Simulation summary

crystal, method, remark, result
P-3m1 MgI2(0001) on R-3m RbSmO2(0001), r2SCAN+rVV10 with HSE06 band edges, 4f levels left out, band offset VBM(MgI2) − VBM(RbSmO2) -3.39 eV; band offset CBM(MgI2) − CBM(RbSmO2) -4.14 eV
Cs2PbCl6(111)/hexagonal MoTe2(0001) heterojunction, r2SCAN+rVV10 with HSE06 band edges, -, band offset VBM(Cs2PbCl6) − VBM(MoTe2) -1.98 eV; band offset CBM(Cs2PbCl6) − CBM(MoTe2) -0.767 eV
PdSe2(001)/CaS(100) heterojunction, r2SCAN+rVV10 with HSE06 band edges, -, band offset VBM(PdSe2) − VBM(CaS) 0.626 eV
AlP(110)/GeS(100) heterojunction, r2SCAN+rVV10 with HSE06 band edges, -, band offset VBM(AlP) − VBM(GeS) -0.388 eV; band offset CBM(AlP) − CBM(GeS) 0.189 eV